Computed values

a-InGaZnO₄ cooled at a rate of 270 × 10¹² K/s, Zn atom (bonded to 4 O; 3.01 Å from the defect) at interstitial H (charge -1; as H on metal; nearest metals Zn at 1.7 Å, In at 1.8 Å, Ga at 3.0 Å, Zn at 3.0 Å and Ga at 3.5 Å) by HSE06 on r2SCAN geometries (remark: such values missed their lab check; a learned potential made the glass; usually not the lowest form at this charge) -> zinc-67 quadrupolar coupling C_Q -29.5 MHz